Calculated properties

compound, case, method, remark, Bader charge of Hf with the core hole (hole charge included) [e]
clean m-HfO₂(1̄11), "surface Hf atom (bonded to 6 O, and to C of the adsorbate; 0.9 Å below the adsorbate-free surface's top heavy atom; one of 2 alike) beside the adsorbed product of the step CCTBA → CO* + C11H10Co2O5* (CCTBA dissociates at its Co-C bond), coverage 0.76 per nm²", r2SCAN on r2SCAN+rVV10 geometries, "the product may have lower forms; less sure, as electrons probably drifted into a level that the hole pulls down", 2.71